Calculated properties

HSE06 predicts that an Al atom (bonded to 4 O at 1.79 to 1.94 Å and 1 Al at 2.46 Å; 1.5 Å from the defect's centre; 2.4 Å into the amorphous Al2O3 from the interface at the Ga face (0001) of Al0.25Ga0.75N) at an O vacancy (charge 0; 2.7 Å into the amorphous Al2O3 from the interface at the Ga face (0001) of Al0.25Ga0.75N) in a stack of Al2O3-covered Al0.25Ga0.75N(0001) (remark: one small model of the interface; the glass has partly ordered; atoms move off their sites) has a net charge on Al from ground-state IAO population analysis of 0.98 e.